First-principles data

TASK gives Mn2Ir4GaAl (space group P4/mmm) a net magnetization of 1.06 μ_B/atom.
LDA gives CoPd4Zn (space group P4/mmm) (at 6 GPa) a net magnetization of 0.44 μ_B/atom.
r2SCAN predicts that Y2CoNi (space group P4/mmm) has a net magnetization of 0.19 μ_B/atom.
HISS gives SrV2O5 (space group Pmmn) a net magnetization of 0.00 μ_B/atom.
r2SCAN predicts that Ca2CoNi3 (space group C2/m) (on the lattice of Ca2CoPt3) has a net magnetization of 0.03 μ_B/atom.
PBEsol predicts that La3TiAl2O9 (space group P-3m1) (+3% biaxial strain in the (11-20) plane, other dimensions held) has a net magnetization of 0.06 μ_B/atom.
vdW-DF-C09 predicts that TiNi2 (space group Fd-3m) (on the lattice of TiMo2) has a net magnetization of 0.19 μ_B/atom.
N12 gives Co5Ni2 (space group C2/m) a net magnetization of 1.28 μ_B/atom.
LDA predicts that CrRhAs (space group P-62m) (spins parallel) has a net magnetization of 0.76 μ_B/atom.
AM05 predicts that W2Fe3Si (space group P6_3/mmc) (spins up-up-down) has a net magnetization of 0.14 μ_B/atom.
rev-vdW-DF2 gives V2Zr2Se7Te (space group Pm) a net magnetization of 0.19 μ_B/atom.
r2SCAN gives SrMnP (space group P4/nmm) (at 4.5 GPa) a net magnetization of 0.65 μ_B/atom.
PBEsol+SOC predicts that In2CuMnS4 (space group Amm2) has a net magnetization of 0.52 μ_B/atom.
PBEsol+SOC predicts that hexagonal Laves phase Mn2Co3Ge (space group P63/mmc) has a net magnetization of 1.90 μ_B/atom.
HSE06 gives BaVCl6 (space group R-3) a net magnetization of 0.12 μ_B/atom.
HSE06 predicts that AgRuNi2C (space group P4/mmm) (on the lattice of MgRuNi2C) (remark: doubtful) has a net magnetization of 0.24 μ_B/atom.